DFT results

As measured, FeSi (P213) has a band gap of 0.06 eV (ε, B20). Calculations on epsilon-FeSi with DFT (r2SCAN) yield a calculated band gap of 0.0 eV.

Calculations on V3O7 in P21/c with r²SCAN+U yield a bulk modulus K of 62 GPa.

With a calculation of effective masses (r²SCAN on HSE06's structure, without spin-orbit coupling), we obtain for SrO in P63/mmc an energy separation between the CBM and the opposite-spin conduction band edge of 0.00 eV, an energy separation to the next conduction band at the CBM of 2.67 eV, a smallest energy separation to the next band among states near the valence band maximum of 0.72 eV, a hole effective mass in the lightest direction of 0.42 m_e, a hole effective mass in the heaviest direction of 3.11 m_e and an energy separation between the VBM and the opposite-spin valence band edge of 0.00 eV.

Calculations on CaCu3O4 in Pm-3n with r²SCAN+U+rVV10 yield a bulk modulus K of 172 GPa.

With DFT (r2SCAN), we obtain for the (10-1) surface of Zn7Ge(SH)12F4 in C2 a surface energy of 0.2 J/m2.

When CoSe2 (phase not stated) is measured, the formation enthalpy is -118.4 kJ/mol, or -0.409 eV/atom (298.15 K, direct synthesis calorimetry). Calculations on orthorhombic CoSe2 in Pnnm with DFT (r2SCAN) yield an E_form of -0.3 eV per atom.

With r²SCAN+rVV10, we obtain for LiGdHg16Be2Se20 (10-1) in P1 a surface energy of 0.4 J/m2.

Calculations on CsUV3O11 in P-1 with DFT (r2SCAN) yield a mass density of 4.88 g cm⁻³, an energy relative to competing phases of 10 meV atom⁻¹ and an energy of cohesion of 5.94 eV per atom.

With DFT (r2SCAN), we obtain for Mn3Co (101) in P4/mmm a surface energy of 2.2 J/m2.

With r²SCAN+rVV10, we obtain for PbTe2 in Pnnm an E_form of -0.2 eV per atom.

Calculations on Cu2CdSiS4 in P-1 with r²SCAN+rVV10 yield a magnetic moment per atom of 0.0 μ_B/atom.

Calculations on ScZrCu2As3 (0001) in R3m with DFT (r2SCAN) yield a surface energy of 0.6 J/m2.

With hybrid DFT (HSE06), we obtain for Mg7OsMo16O56 in P1 an E_form of -2.1 eV per atom.

Calculations on AlGeTe in P3m1 with r²SCAN+rVV10 yield a rigidity modulus of 21 GPa and an E of 51 GPa.

With r²SCAN+rVV10, against HSE06's band edges, we obtain for interstitial H in WMoS4 in P-6m2 an acceptor ionization energy of 0.92 eV and a min(ET − EV, EC − ET) for the deepest defect level of 0.47 eV.

Calculations on TiAs2O5 in Pbcn with hybrid DFT (HSE06) yield a magnetic moment per atom of 0.0 μ_B/atom.

Calculations on orthorhombic Bi2SiO5 (310) in Cmc21 with DFT (r2SCAN) yield an ionization potential of 6.1 eV.

With r²SCAN+rVV10, we obtain for ordered BiSe0.5S1.5 (001) in Cmc21 a surface energy of 0.3 J/m2.

With r²SCAN+rVV10, we obtain for CeThO4 in P63mc a calculated band gap of 2.1 eV.

With DFT (r2SCAN), we obtain for La2Y7HgN9 in P4/mmm a mass density of 6.49 g cm⁻³, an energy of cohesion of 5.95 eV per atom and a density of states at the Fermi level of 0.14 per eV per atom.

Calculations on Hf4Zr5 in P63/mmc with DFT (PBEsol) yield a volume of 22 Å³/atom.

With r²SCAN+rVV10, we obtain for the (10-11) surface of La2Th in P6/mmm a work function Φ of 3.1 eV.

With hybrid DFT (HSE06), we obtain for La2NH3 in I-42d a magnetic moment per atom of 0.0 μ_B/atom.

Calculations on RbBa2VO5 in I4/mcm with hybrid DFT (HSE06) yield a calculated band gap of 3.0 eV.